DFT results

Task: estimate the r2SCAN+D3(BJ)-ATM result for Ga2 N1 P1 [P3m1].
Answer: theoretical band gap 0.00 eV

Task: estimate the HSE06@PBE result for a (001) slab of AgCl (silver(I) chloride) (thickness of about 11 Å, with substitution of the outermost Ag by Na).
Answer: theoretical band gap 3.24 eV

Q: What does PBE give for an ordered In0.5Sc0.5N(010) slab [Pna21] (d_slab = 10.6 Å)?
A: The electron affinity is 2.81 eV.

Task: estimate the r2SCAN result for a Mn-on-vanadium substitution in A15 trivanadium silicide (sublattice concentration 1/24).
Answer: lattice constant a 4.663 Å, mean distance from the doped site to its 14 nearest neighbours 2.691 Å and change in volume per atom -0.958 %

Task: estimate the r2SCAN result for ordered Ta0.5Nb0.5Ru [P4/mmm] (remark: without LO-TO splitting).
Answer: top optical phonon 210 cm⁻¹

Task: estimate the PBEsol result for Co1 Cu1 [P-3m1].
Answer: longitudinal speed of sound in a polycrystal 5.663 km/s, transverse speed of sound in a polycrystal 2.915 km/s and elastic Debye temperature 438.8 K

Measurements on TiO2 (phase not stated) find an ionisation energy of 7.3 eV.
Q: What does PBE give for the (010) surface of brookite TiO2 [Pbca] (13.9 Å film)?
A: The ionization potential is 7.74 eV.

Task: estimate the r2SCAN+D4 result for neutral F in an interstitial position in ordered Mg0.5Zn0.5O [R-3m] (vs. pure elements, 28 atoms/cell) (remark: doubtful: it includes the strain energy of another functional's geometry).
Answer: defect formation energy 1.64 eV

Task: estimate the SevenNet-l3i5 (machine-learned potential) result for In5AlGa2P3Sb5 [Pm].
Answer: volume 30.1 Å³ per atom

Q: What does PBEsol give for Se1 Sn1 Te1 [P3m1]?
A: The theoretical band gap is 0.00 eV.

Task: estimate the LDA result for Al2 N1 P1 [P3m1].
Answer: energy of formation -0.86 eV per atom

Q: What does PBEsol give for a Sb-on-Si substitution in ordered Si0.75Ge0.25O2 [R-3] (sublattice concentration 1/6)?
A: The lattice constant c is 7.988 Å, the mean distance from the doped site to its 6 nearest neighbours is 2.100 Å and the change in volume per atom is 7.723 %.

Q: What does LDA give for a neutral Cs interstitial in hexagonal cesium magnesium trichloride [P63/mmc] (supercell size: 30 atoms)?
A: The net spin moment of the cell is 0.930 μB and the largest spin moment on one atom is 0.411 μB.

Q: What does optB88-vdW give for As1 Bi1 Fe2 V2 [P-4m2]?
A: The volume is 15.7 Å³ per atom.

Q: What does PBE+D3(BJ) give for a sheet of TlGaGe2Te2 [R3m] (2 layers) (remark: doubtful)?
A: The work function is 4.99 eV.

Q: What does r2SCAN give for a (10-10) slab of NiAl (nickel monoaluminide) [R-3m] (d_slab = 4.7 Å)?
A: The density of states within about 0.2 eV of the Fermi level is 0.581 states/eV per atom.

Task: estimate the PET-OMat-S (machine-learned potential) result for ordered Cd0.5Mg0.375Zn0.125Se0.375Te0.625 [Pm].
Answer: transverse speed of sound in a polycrystal 1.740 km/s and elastic Debye temperature 182.9 K

Q: What does LDA give for half-Heusler ScNiSb (remark: doubtful: it includes the strain energy of another functional's geometry)?
A: The energy of formation is -0.94 eV per atom.

Task: estimate the PBE result for an ordered W0.5Mo0.5Ge0.5Si1.5(010) slab [Amm2] (d_slab = 9.2 Å).
Answer: mean distance to the nearest neighbour 2.546 Å, distance between the film's outermost nuclei 7.430 Å and shortest distance between two atoms 2.511 Å

Q: What does r2SCAN give for ordered LiTa0.5Nb0.5O3 [R3] (remark: doubtful)?
A: The mean electron mass is 2.40 electron masses.

Experiment gives As (R-3m) a work function of 3.75 eV (polycrystal, not well substantiated, photoelectric).
Q: What does r2SCAN give for a gray arsenic(11-20) slab (d_slab = 17.1 Å)?
A: The work function is 4.91 eV.

Q: What does PBE give for a N-on-C substitution in C1 O6 Si2 [C2] (sublattice concentration 1/4)?
A: The largest spin moment on one atom is 0.290 μB.

Q: What does PET-MAD-S 1.6 (machine-learned potential) give for Ga4SbP3 [P-43m]?
A: The shear modulus (Hill average) is 43.38 GPa, the Young's modulus (Hill average) is 107.5 GPa, the energy of mixing from GaP and GaSb in the F-43m structure is 66.12 meV/atom, the Poisson's ratio (Hill average) is 0.239, the Vickers hardness (empirical estimate) is 6.550 GPa and the longitudinal speed of sound in a polycrystal is 5.241 km/s.

Q: What does LDA give for an ordered CdSe0.5Te0.5(11-20) slab [P3m1] (d_slab = 4.4 Å)?
A: The ionization potential is 5.94 eV.